Calculated properties

PET-OMat-S+D3(BJ) (machine-learned potential) run on In3GaSe3S in P3m1, Hg_Ga, biaxially strained by -1.6% in the ordered crystal's own (0001) plane, 1 out of 4 finished: substitution energy E_sub = 1.04 eV
rev-vdW-DF2 run on NbWSe4 in Cm, sheet, 2 monolayers finished: work function Φ = 5.59 eV
PBE run on AuIn2 in Fm-3m, (111) surface plane, film 3.9 angstroms in thickness finished: E_surf = 0.46 J m-2
HSE06 run on Mg2ZnO3 in P2/m, Li_Zn, 1 of 8 replaced finished: computed width of the largest electronic gap close to EF = 4.511 eV, computed HOMO-LUMO energy gap ΔEHL = 0.000 eV, net spin magnetisation per cell = 1 μB, highest spin moment of any atom = 0.150 μB
PBE run on GaAlAs2 in P3m1, (11-20) surface plane, film 10.1 angstroms in thickness finished: E_surf = 0.56 J m-2
MACE-MPA-0 (machine-learned potential) run on 2H-WTe2 (remark: doubtful: it includes the strain energy of another functional's geometry) finished: heat of formation = -0.11 eV per atom [lab value: WTe2 (Pmn21): formation enthalpy = -38 kJ/mol (single crystal, 298.15 K, fluorine combustion calorimetry)]
PBEsol+D3(BJ) run on AlBN2 in P3m1, (11-20) surface, 10.0 Å film finished: E_vac − E_CBM = 2.46 eV
PBE0@PBE run on WSSe, sheet (remark: doubtful) finished: ionization potential = 6.40 eV
PBE run on PtNi3Si8 in P4/mmm finished: length of lattice vector a = 3.936 angstrom, unit-cell parameter c = 10.97 angstrom
WC run on chalcopyrite MgSiAs2, (110) surface plane, film 8.4 angstroms in thickness finished: ionization potential = 5.09 eV
PBE run on SrSnN2 in P4/nmm finished: computed width of the largest electronic gap close to EF = 0.543 eV, computed HOMO-LUMO energy gap ΔEHL = 0.543 eV
LDA run on Ti4IrNi3Si4 in Pm, neutral V_Ni (site 1 of 3), calculated in a cell of 24 atoms finished: average DOS within approximately ±0.4 eV of the Fermi level = 0.696 states/eV per atom
optB86b-vdW run on AlAsS2Se2 in P-4 finished: computed width of the largest electronic gap close to EF = 1.144 eV, computed HOMO-LUMO energy gap ΔEHL = 1.144 eV
PBE+D3(BJ) run on Sn2PtSSe5 in Cm, sheet, 2 layers (remark: doubtful) finished: ionization potential = 5.73 eV
SCAN run on β-Li2SO4 in P21/c, (001) surface, 7.9 Å film finished: ionization potential = 7.32 eV
PET-OMAD-S (machine-learned potential) run on TaWMo10 in I4/mmm finished: atomic volume = 15.5 Å^3/atom
PBEsol run on SnPtS2Te2 in Cm, neutral Sn-on-Te antisite (site 1 of 3), 24-atom cell, from the pure elements finished: formation enthalpy = 0.25 eV
MACE-MPA-0 (machine-learned potential) run on Al2PAs in P3m1, Hg_Al (next to 3 As and 1 P), 1 of 18 replaced finished: substitution energy E_sub = 2.03 eV
PBE run on SnCrTe3, sheet finished: mean NN distance = 2.778 angstrom, thickness excluding van der Waals radii = 3.473 angstrom, length of lattice vector a = 7.072 angstrom, Sn–neighbour distance averaged over the 4 closest atoms = 2.798 angstrom
r2SCAN run on Pb4TeSe3, sheet (remark: doubtful) finished: ionization potential = 4.46 eV
PBE+D3 run on Ga4Se3S in P3m1, neutral V_Se (site 2 of 3), biaxially strained by +2% in the (0001) plane, cell of 32 atoms (remark: doubtful) finished: computed width of the largest electronic gap close to EF = 0.339 eV
PET-OMAD-S (machine-learned potential) run on Ta3In5 in Im-3m finished: atomic volume = 19.7 Å^3/atom
SevenNet-l3i5 (machine-learned potential) run on defect chalcopyrite ZnIn2Te4, neutral V_In (site 1 of 2), 35-atom supercell, referenced to the pure elements finished: formation enthalpy = 1.92 eV
rev-vdW-DF2 run on YIn2N3 in Immm, (010) surface plane, film 7.2 angstroms in thickness finished: ionization potential = 4.37 eV